Computed values

## CHNHC adsorbed on Ir(111)
rev-vdW-DF2 results
shortest interfacial C–Ir bond, adsorbate C to surface Ir: 1.96 Å
longest C–N bond in the adsorbed species: 1.42 Å
d(N–H) in the adsorbate: 1.02 Å
d(C–H) in the adsorbate: 1.09 Å